At the HSE06 hybrid DFT level, hexagonal Sc₂Ni₃Si in P6₃/mmc shows a DOS within ~0.4 eV of EF of 0.388 states/eV per atom. According to HSE06 hybrid DFT, hexagonal Ti₅Co₃ in P6₃/mcm has a DOS within ~0.4 eV of EF of 0.774 states/eV per atom. At the HSE12 level, CrB2 in P63/mmc shows a DOS within ~0.4 eV of EF of 0.184 states/eV per atom. According to DFT-LDA, Pt substituting for Pd (site 3 of 5) in WPd12Sn3 in P4/mmm (4.17% Pt) has a DOS within ~0.4 eV of EF of 0.517 states/eV per atom. According to r2SCAN+SOC, a neutral tungsten vacancy (next to 3 Nb and 5 W) in trigonal NbW₂ in P3̄m1 (36-atom cell) has a DOS within ~0.4 eV of EF of 0.569 states/eV per atom. According to HSE06 hybrid DFT, a molybdenum-on-aluminum substitution in 211 MAX phase Nb₂AlC (1 in 8) has a DOS within ~0.4 eV of EF of 0.345 states/eV per atom. At the HSE06 hybrid DFT level, monoclinic LaTi₂Zn₉ in C2/m shows a DOS within ~0.4 eV of EF of 0.303 states/eV per atom, an electron spin polarization in an energy window around EF of -12.67 % and a max. atomic spin moment ms of 1.293 Bohr magnetons. According to r2SCAN meta-GGA, the neutral carbon interstitial in tetragonal LuFe₄Al₈ in I4/mmm (26-atom cell) has a DOS within ~0.4 eV of EF of 0.439 states/eV per atom, an electron spin polarization in an energy window around EF of -30.55 %, a net spin magnetic moment per cell of 11.5 Bohr magnetons and a max. atomic spin moment ms of 1.892 Bohr magnetons. According to PBEsol+SOC, a nickel-on-iron substitution in D019 Fe₃Ge (16.7% Ni) has a DOS within ~0.4 eV of EF of 0.840 states/eV per atom, a net spin magnetic moment per cell of 11.2 Bohr magnetons, a max. atomic spin moment ms of 2.279 Bohr magnetons and a max. abs. orbital moment on a single atom of 0.062 Bohr magnetons. According to r2SCAN-L, monoclinic Ga₂AlNAs₂ in Cm has a DOS within ~0.4 eV of EF of 0.031 states/eV per atom. At the r2SCAN+SOC level, a tantalum-on-niobium substitution in rhombohedral Nb₃Mo₄ in R3̄ (16.7% Ta) shows a DOS within ~0.4 eV of EF of 0.594 states/eV per atom. According to GGA-PBEsol, a neutral native silver interstitial in tetragonal Rb₂PdAgF₆ in I4/mmm (30-atom cell) has a DOS within ~0.4 eV of EF of 0.190 states/eV per atom. At the r2SCAN+SOC level, Ga substituting for Sn in SnGe4 in Imma (1 in 6) shows a DOS within ~0.4 eV of EF of 0.117 states/eV per atom. According to BLYP, neutral titanium on the barium site in tetragonal Ba₂TiRuO₆ in I4/mmm (30-atom cell) has a DOS within ~0.4 eV of EF of 0.304 states/eV per atom, an electron spin polarization in an energy window around EF of -48.90 %, a net spin magnetic moment per cell of 3.996 Bohr magnetons and a max. atomic spin moment ms of 1.143 Bohr magnetons. At the BEEF-vdW level, a sulfur-on-selenium substitution in tetragonal Hf₅Se₄ in I4/m (1 in 12) shows a DOS within ~0.4 eV of EF of 0.508 states/eV per atom. According to mBEEF, a rubidium-on-potassium substitution in a sheet of KOsOCl₄ (1 in 4) has a DOS within ~0.4 eV of EF of 0.489 states/eV per atom, an electron spin polarization in an energy window around EF of -38.30 % and a max. atomic spin moment ms of 0.436 Bohr magnetons. At the r2SCAN+D3(BJ) level, Sb substituting for Se (site 5 of 7) in TiPt4S3Se7 in Cm (7.14% Sb) shows a DOS within ~0.4 eV of EF of 0.167 states/eV per atom. At the r2SCAN+SOC level, trigonal Nb₆WCN₆ in P3m1 shows a DOS within ~0.4 eV of EF of 0.140 states/eV per atom. According to HSEsol, Ti substituting for V in B2 VRu in Pm-3m (1 in 16) has a DOS within ~0.4 eV of EF of 1.017 states/eV per atom. According to DFT-LDA, Pd substituting for Au in Au12Ge in Im-3 (1 in 24) (remark: doubtful) has a DOS within ~0.4 eV of EF of 0.365 states/eV per atom. According to HSE06 hybrid DFT, a neutral palladium vacancy (site 1 of 5) in tetragonal ZrPd₁₄In in P4/mmm (32-atom cell) has a DOS within ~0.4 eV of EF of 0.701 states/eV per atom. According to HSE06 hybrid DFT, hexagonal LaNi₄Ga₆ in P6̄m2 has a DOS within ~0.4 eV of EF of 0.324 states/eV per atom. According to GGA-PBEsol, a titanium-on-zirconium substitution in tetragonal Zr₂CoZn in P4/mmm (1 in 16) has a DOS within ~0.4 eV of EF of 0.797 states/eV per atom, a net spin magnetic moment per cell of 0.000 Bohr magnetons and a max. atomic spin moment ms of 0.883 Bohr magnetons. According to r2SCAN meta-GGA, a chlorine-on-carbon substitution in rhombohedral nickel carbide in R3̄c (12.5% Cl) has a DOS within ~0.4 eV of EF of 0.595 states/eV per atom.